## α-cristobalite SiO2(101) with 2.4 OSiMe3 and 2.4 OH per nm², F atom (bonded to Si of the surface) of reacted F2 (split into F (on Si) and CH3F (with CH3 from the slab, with no bond to the surface)), coverage 0.61 per nm²
PBEsol ΔSCF on r2SCAN+rVV10 geometries results
remark: its lab check passed, but had no case like this; one of several forms of this termination; other products may be lower
fluorine 1s ionisation energy referred to the adsorbate-free surface's vacuum level after calibration against a single measured line: 691.19 eV